| Compound | Symmetry | Case | expt. | Theory | Result |
|---|---|---|---|---|---|
| CInTi2 MAX phase | - | - | resistivity 20 μΩ cm (300 K) | r²SCAN | intrinsic resistivity at 300 K 11.8 micro-ohm cm |
| LuO3Tl | P63cm | - | - | HSE | total magnetic moment per atom 0.00 Bohr magnetons per atom |
| Hf3Sn | P63/mmc | spin-orbit: if heavy | - | derived from Eliashberg theory (on r²SCAN's linear response, with PBEsol's spin-orbit correction) | depairing current density Jd of the defect-free crystal 13.11 MA/cm² |
| CuPdF4 | C2/m | - | - | r²SCAN with the gap of HSE06, with independent particles | imaginary part of the film's refractive index at 193 nm 0.66; n_film(193 nm) 1.31 |
| BeCdSe2 | Pna21 | - | - | r²SCAN | shear modulus G 29 GPa; modulus of elasticity in tension 76 GPa |
| AgCuZn2 | P4/mmm | - | - | r²SCAN | formation energy -0.07 eV per atom |
| Hf6IrSb2 | P-62m | - | - | the Boltzmann equation for a metal (on r²SCAN's electron-phonon coupling, with PBEsol's spin-orbit correction) | electron MFP at 300 K (r²SCAN, incl. SOC correction if any) 3.7 nm; intrinsic (phonon-limited) resistivity ρe-ph at T = 300 K (r²SCAN plus SOC correction, if any) 51.94 micro-ohm cm; r2SCAN resistivity of a square wire of width 8 nm at 300 K, including any spin-orbit correction 24.8 micro-ohm cm; Drude scattering time τ at 300 K 7.82 fs; r2SCAN electrical resistivity anisotropy ratio (max/min, including any SOC correction) 7.51; phonon-limited resistivity at 300 K along the most conductive direction (r2SCAN, with any spin-orbit correction) 21.92 micro-ohm cm |
| Bi2O5S | Pc | temperature: 300 | - | Boltzmann equation in the hybrid HSE06+D3 | HSE06 average phonon linewidth-to-frequency ratio at 300 K 25.0 % |